First-principles data

When an O atom (bonded to 1 Ga and 3 Zn at 1.87 to 2.03 Å) in InGaZnO₄ (amorphous) (sample 8, generated by quenching, no defect introduced) is calculated with HSE06 on r2SCAN geometries (remark: such values missed their lab check; a learned potential made the glass), the quadrupole coupling C_Q of ¹⁷O is -2.75 MHz.
When the product complex (PC) for the ligand exchange Nb(CH₃O)₅(g) + Al(CH₃)₃(g) → Nb(CH₃O)₄(CH₃)(g) + Al(CH₃O)(CH₃)₂(g) (singlet spin state) is calculated with ωB97X-D3(BJ), the Al-O distance (bond that the reaction forms) is 1.82 Å and the Al-O Mayer bond order (bond that the reaction forms) is 0.63.
We ran r2SCAN+rVV10 on a Pbcn HfO₂ (100) slab in vacuum (6 cation layers) (indexed with a = 4.9 Å, b = 5.7 Å, c = 5.2 Å, clean slab biaxially strained by -3%) (remark: not checked against measurements; the film left that phase as it relaxed, and what it became depends on the search) and found that its excess energy per surface area (mean of both faces, relative to the equally strained crystal) is 1.864 J/m², its energy relative to the bulk monoclinic (P21/c) phase without strain is 696.1 meV per cation and its magnitude of the difference between its faces' vacuum levels is 0.00 eV.
We ran PBE0-D3(BJ) on the gas-phase reaction Si3H8 → SiH3SiH2 + SiH3 (remark: not checked against measurements) and found that its reaction enthalpy at 298 K is 305.3 kJ/mol and its reaction entropy at 298 K and 1 bar is 166 J/(mol K).
We ran HSE06-D3(BJ)//r2SCAN+rVV10 on the reaction Si2H6(g) + H* → Si2H5* + H2(g) (exchange with a surface group; the molecule's Si atom gives one of its own H atoms to the leaving group, and takes the surface's) at a surface Si atom at a step's edge on H-terminated Si(001)-(2×1) with nonrebonded SB steps (in-plane supercell area 4.73 nm²) (remark: not checked against measurements) and found that its adsorption energy before reaction (negative if bound) is -0.45 eV, its reaction energy (from the separated reactants to the separated products) is -0.34 eV, its reaction energy (from the separated reactants to the adsorbed products, before desorption) is -0.38 eV and its desorption energy of the gaseous product is 0.04 eV.
When the surface reaction CHCC(a) → CH(a) + C2(a) on Si-terminated CoSi₂(111) with O preadsorbed at 8.1 atoms nm⁻² (slab cell with a surface area of 1.12 nm²) is calculated with rev-vdW-DF2 (remark: this method missed its lab check on clean surfaces' barriers; the layer has a lower arrangement that the search missed; the barrier may be too high, as the path starts above the reactants' lowest state; the surface itself rearranges; counts from the reactant's rearranged layer; the top may be too high, as its layer is in a higher form than the reactant's; the search may have missed a lower arrangement of the layer; may include a further rebuilding of the surface), the energy of the transition state less that on the clean surface, both relative to the gas is -0.70 eV.
When the isolated neutral N–Co diatomic system (lowest-energy state found, zero impact parameter, as a function of c.m. collision energy) is calculated with scalar-relativistic MP2 (remark: not checked against measurements), the distance of closest approach (at 30 eV) is 0.892 Å, the distance of closest approach (at 100 eV) is 0.700 Å, the distance of closest approach (at 300 eV) is 0.536 Å, the distance of closest approach (at 1000 eV) is 0.3599 Å and the distance of closest approach (at 3000 eV) is 0.2235 Å.
We ran RPBE//rev-vdW-DF2 on the CH₂CNC/Ru(0001) adsorption system (remark: the same calculation in rev-vdW-DF2 missed its lab check) and found that its formation energy (against CH4(g), NH3(g) and H2(g)) is 5.18 eV.
We ran r2SCAN+rVV10//rev-vdW-DF2 on the reaction Ru(Me-amd)* → Ru* + Me-amd* on Al-terminated RuAl(100) (Me-amd: N,N'-dimethylacetamidinate) (remark: the same calculation in rev-vdW-DF2 missed its lab check) and found that its activation barrier from the adsorbed reactant is 0.59 eV.
When a Zn atom (bonded to 4 O; 3.99 Å from the defect) at an O vacancy holding two H (charge 0; as two H on metals; the missing O was bonded to 3 In and 1 Zn; nearest metals In at 2.1 Å, Zn at 2.1 Å, In at 2.2 Å, In at 2.6 Å and Zn at 2.9 Å) in amorphous In-Zn-O with In:Zn = 1:3 is calculated with LAK on r2SCAN geometries (remark: such values missed their lab check; a learned potential made the glass), the quadrupole coupling C_Q of ⁶⁷Zn is -11.4 MHz.
We ran CCSD(T)//ωB97X-D3(BJ) on the reaction As(SiH₃)₃(g) → As(SiH₃)₂(g) + SiH₃(g) (remark: not checked against measurements) and found that its bond dissociation energy at 0 K is 2.84 eV.
When the gas-phase dissociative electron attachment e⁻ + AsH2(NEtMe) → AsH2 + NEtMe⁻ is calculated with ωB97M-V//ωB97X-D3(BJ) (remark: not checked against measurements), the thermochemical threshold energy at 0 K is 1.64 eV.
We ran r2SCAN+rVV10 on a shorted capacitor of tetragonal (P4mm) BaTiO3 (001) between RuO2-ended SrRuO3(001) electrodes (13 cation planes thick, ending in BaO, cubic perovskite SrRuO3 strained to fit the film, abrupt single-domain model, planes counted from the interface that the polarization points away from) (remark: not checked against measurements) and found that its density of states at the Fermi level in cation plane 7 is 2.6e-06 per eV per cation, its density of states at the Fermi level in cation plane 8 is 0.00015 per eV per cation, its density of states at the Fermi level in cation plane 9 is 2.1e-05 per eV per cation, its density of states at the Fermi level in cation plane 10 is 0.0028 per eV per cation, its density of states at the Fermi level in cation plane 11 is 0.00088 per eV per cation and its density of states at the Fermi level in cation plane 12 is 0.045 per eV per cation.
When an extra H atom in amorphous Ti42Si8N50 (in one cell, at the highest saddle of the easiest endless path, with nearby atoms N 1.24, Ti 1.89, Ti 1.91, Ti 1.95 Å away, without zero-point energy) is calculated with RPBE on rescaled r2SCAN geometries (remark: not checked against measurements; for H in metallic glasses such barriers are mostly above the measured ones; a learned potential made the glass), the activation energy of permeation (per atom, from H2 gas) is 1.47 eV and the activation energy of diffusion is 1.56 eV.
When solid Al2(C8H5F3NO)2(OtBu)4 (C8H5F3NO has SMILES [O-]C(=Cc1ccccn1)C(F)(F)F) (molecular crystal in the P21/c structure, primitive cell of 4 formula units) is calculated with r2SCAN+rVV10//rev-vdW-DF2 (remark: the same calculation in rev-vdW-DF2 missed its lab check on differences between like compounds), the static sublimation energy (no vibrations) is 178.1 kJ/mol and the sublimation enthalpy at 298 K (estimated as the static energy minus 2RT) is 173.1 kJ/mol.
When the Si interstitial in c-BAs (charge state +2, free-carrier scattering neglected) is calculated with HSE06 (partly with r2SCAN force constants) + T-matrix and Boltzmann transport (remark: the same calculation in r2SCAN missed its lab check on dopants that give free carriers; from a small supercell, whose images affect the defect strongly), the threshold defect concentration (lowering the lattice thermal conductivity at 300 K by 10%) is 2.6e+17 cm⁻³ and the threshold defect concentration (lowering the lattice thermal conductivity at 300 K by 50%) is 2.8e+18 cm⁻³.
We ran r2SCAN+rVV10 on wurtzite Al0.83Sc0.17N with In on 2.08% of the cation sites (stress-free, one quasi-random Al39Sc8InN48 cell) and found that its volume per cation site is 22.08 Å³, its c/a ratio is 1.578 and its mean internal parameter u is 0.3859.
When the reaction chd* → cyclo[CH2CHCHCHCHCH]* + H* on N/Ti-terminated TiN(100) (chd: 1,3-cyclohexadiene) is calculated with RPBE//rev-vdW-DF2, the energy of the transition state relative to the gas-phase reactant is 1.67 eV.
When Zr(NEtMe)4 adsorbed on bare Ge(100), with buckled dimers (p(2×2)) (molecularly adsorbed at 0.39 per nm²) is calculated with r2SCAN+rVV10, the net Bader charge on the adsorbate is 0.13 e and the vacuum level shift on adsorption is -0.92 eV.
We ran PBE0-D3(BJ)//ωB97X-D3(BJ) on the dissociation of SiHF₂ into SiF₂ and H in the gas phase (remark: not checked against measurements) and found that its bond dissociation energy at 0 K is 1.82 eV.
We ran HSE06 on N-vacancy defect near the interface between Si₂N₂O and Si(001) (1.7 Å deep in the a-Si₂N₂O layer measured from interface 2, bonded to 3 Si) (remark: one site in one model; shallow levels aren't counted; a nearby site is lower; a lower state of another sort isn't counted) and found that its stable charge with the Fermi level at the VBM of Si is 1 e and its stable charge with the Fermi level at the CBM of Si is -1 e.
When CuAl2-type In₂Ag (r2SCAN-optimized geometry) is calculated with HSE06, the product ρλ of resistivity and mean free path (constant mean free path, along a) is 9.44 ×10⁻¹⁶ Ω m², the product ρλ of resistivity and mean free path (constant mean free path, along c) is 9.46 ×10⁻¹⁶ Ω m² and the product ρλ of resistivity and mean free path (constant mean free path, from the conductivity's mean over directions) is 9.44 ×10⁻¹⁶ Ω m².
We ran r2SCAN on HSE06 geometries on a vacancy on the Si sublattice in zircon-type HfSiO₄ (q = +1, S = 3/2, approximate Cs symmetry) (remark: this charge is never the stable one; a lower, rearranged state exists; the state is in doubt; the ground state is unsure) and found that its net spin on all the Hf atoms is -0.03 electrons, its net spin on all the O atoms is 3.04 electrons and its net spin on all the Si atoms is -0.01 electrons.
When the fourth intermediate in the aqueous cleavage of the Si-N bond of Si(NH2)3-NHSi(CH3)3 (a cluster model of SiCN) by water (helped by H3PO4) (3 further explicit waters, etchant at 1 mol/L, associative path; at this point: adduct) is calculated with ωB97M-V/SMD//B3LYP-D4, the Si-N Wiberg bond order (bond to the leaving group) is 0.71, the intrinsic atomic orbital charge on the central Si is 1.72 e and the intrinsic atomic orbital charge on the leaving N is -1.18 e.